Simulation summary

Compound; Symmetry; System; Functional; Result; experiment
Zr2O2TeS; P4mm; -; r²SCAN; "calculated density 5.71 g cm⁻³; cohesive energy 6.23 eV per atom"; -
K3Na3(NO2)Br5; P1; -; r²SCAN; "calculated density 2.84 g cm⁻³; cohesive energy 3.24 eV per atom"; -
Sb2O3; Cc; -; r2SCAN+rVV10; "calculated density 5.95 g cm⁻³; energy relative to competing phases 19 meV/atom; cohesive energy 4.26 eV per atom"; "Sb2O3 (phase not stated): cohesive energy = 4.0547 eV per atom (0 K); Sb2O3 (valentinite, Pccn): density = 5.7 g/cm³"
NaTlAl2Te4; I422; -; r2SCAN+rVV10; "calculated density 5.51 g cm⁻³; energy relative to competing phases 1 meV/atom; cohesive energy 3.30 eV per atom"; -
α-PbSnF4; P4/nmm; -; r²SCAN; "calculated density 6.84 g cm⁻³; energy relative to competing phases 4 meV/atom; cohesive energy 4.09 eV per atom"; density = 6.57 g/cm³ (tetragonal, X-ray density)
LuZn3Sn; I4mm; -; GGA-PBE; "calculated density 8.21 g cm⁻³; energy relative to competing phases 73 meV/atom; cohesive energy 2.37 eV per atom; D(EF) 0.19 per eV per atom"; -
Ba2Pt2I; P63/mmc; -; r2SCAN+rVV10; "calculated density 7.94 g cm⁻³; energy relative to competing phases -9 meV/atom; cohesive energy 4.88 eV per atom; D(EF) 0.63 per eV per atom"; -
Ba3La9AsSe15; R3; -; r2SCAN+rVV10; "calculated density 6.21 g cm⁻³; energy relative to competing phases -1 meV/atom; cohesive energy 5.50 eV per atom"; -
Ni7Zn9; P4/mmm; -; r²SCAN; "calculated density 8.77 g cm⁻³; energy relative to competing phases 19 meV/atom; cohesive energy 3.08 eV per atom; D(EF) 0.37 per eV per atom"; -
Li2B4O7; I41cd; -; r2SCAN+rVV10; "calculated density 2.48 g cm⁻³; energy relative to competing phases 0 meV/atom; cohesive energy 6.34 eV per atom"; density = 2.439 g/cm³ (tetragonal (4mm), single crystal)
TiIrBi; F-43m; -; r2SCAN+rVV10; "calculated density 12.24 g cm⁻³; energy relative to competing phases 82 meV/atom; cohesive energy 5.57 eV per atom"; -
SrPtN; P4/mmm; -; r²SCAN; "calculated density 8.64 g cm⁻³; energy relative to competing phases 21 meV/atom; cohesive energy 4.89 eV per atom; D(EF) 0.31 per eV per atom"; -
SrCu4P2; R-3m; -; r²SCAN; "calculated density 6.13 g cm⁻³; energy relative to competing phases 12 meV/atom; cohesive energy 3.91 eV per atom; D(EF) 0.23 per eV per atom"; -
KNbO3; Pm-3m; -; r²SCAN; "calculated density 4.68 g cm⁻³; energy relative to competing phases 9 meV/atom; cohesive energy 5.93 eV per atom"; density = 4.634 g/cm³ (cubic perovskite, calculated from crystal structure)
TcRh3; P63/mmc; -; GGA-PBEsol; "calculated density 12.39 g cm⁻³; D(EF) 1.01 per eV per atom"; -
BaHfP2; R-3m; -; HSE; "calculated density 6.41 g cm⁻³; energy relative to competing phases 28 meV/atom"; -
MoB; Pnma; -; r²SCAN; "calculated density 8.58 g cm⁻³; energy relative to competing phases 42 meV/atom; cohesive energy 6.39 eV per atom; D(EF) 0.52 per eV per atom"; MoB (α, I41/amd): density = 8.65 g/cm³
6H-BaGeO3; -; -; r²SCAN; "calculated density 6.89 g cm⁻³; energy relative to competing phases 120 meV/atom; cohesive energy 5.27 eV per atom"; BaGeO3 (hexagonal): density = 4.73 g/cm³
MoN2; P63/mmc; -; r²SCAN; "calculated density 7.23 g cm⁻³; energy relative to competing phases 36 meV/atom"; -
Fe3Pd; Fm-3m; -; r²SCAN; "calculated density 8.82 g cm⁻³; energy relative to competing phases 73 meV/atom; cohesive energy 4.51 eV per atom; D(EF) 0.61 per eV per atom"; -
LaPd6B2; P6/mmm; -; r²SCAN; "calculated density 8.87 g cm⁻³; energy relative to competing phases 2 meV/atom; cohesive energy 5.09 eV per atom; D(EF) 0.25 per eV per atom"; -
KZr3C2O2; R-3m; -; GGA-PBEsol; "calculated density 5.71 g cm⁻³; D(EF) 0.12 per eV per atom"; -
weberite-type Ho3TaO7; -; -; r²SCAN; "calculated density 9.10 g cm⁻³; energy relative to competing phases -6 meV/atom"; -
Y3Te4; I-43d; no spin; r²SCAN; "calculated density 6.31 g cm⁻³; cohesive energy 4.59 eV per atom; D(EF) 0.727 per eV per atom"; -
(NO)(PF6); R3; -; optB86b-vdW; "calculated density 2.68 g cm⁻³; energy relative to competing phases -18 meV/atom"; -
Ca2AlTaO6; R-3; -; r²SCAN; "calculated density 5.74 g cm⁻³; energy relative to competing phases 10 meV/atom; cohesive energy 6.63 eV per atom"; -
Y3CdO; Pm-3m; -; r²SCAN; "calculated density 6.02 g cm⁻³; energy relative to competing phases 1 meV/atom; cohesive energy 4.71 eV per atom; D(EF) 0.39 per eV per atom"; -
Cd2ZnTeO6; P21/c; -; r²SCAN; "calculated density 7.37 g cm⁻³; energy relative to competing phases 26 meV/atom; cohesive energy 3.64 eV per atom"; -
NaSbO2; C2/c; -; r²SCAN; "calculated density 4.75 g cm⁻³; energy relative to competing phases 13 meV/atom; cohesive energy 3.94 eV per atom"; -
NaZnP; Pnma; -; optB86b-vdW; "calculated density 3.75 g cm⁻³; energy relative to competing phases 12 meV/atom"; -
CsCl-type MgPd; Pm-3m; -; r²SCAN; "calculated density 6.86 g cm⁻³; D(EF) 0.41 per eV per atom"; -
K2Mg8Cd9; R-3m; -; r²SCAN; "calculated density 4.62 g cm⁻³; energy relative to competing phases 22 meV/atom; cohesive energy 1.39 eV per atom; D(EF) 0.34 per eV per atom"; -